HfO4Zr [P-1], Mn(i), an ordered alloy
functional: r2SCAN with HSE06 band edges
remark: a lower state may be missing; less sure for a partly filled d or f shell; a charge may not be stable; the carriers may be the host's own; the host's gap may be too narrow
transition level above valence band (-1/-2): 5.10 eV
transition level below conduction band (-1/-2): 0.28 eV

3C-SiC [F-43m], interstitial Au
functional: DD-RSH-CAM
remark: a lower state may be missing; spin-orbit coupling matters here, and is left out; less sure for a partly filled d or f shell; a charge may not be stable; the guest may have taken a host atom's site; this method missed its lab check
transition level above valence band (+3/+2): 0.06 eV
transition level below conduction band (+3/+2): 2.39 eV